r²SCAN run on hexagonal YB3F12 (P6_3/m) finished: bulk modulus = 29 GPa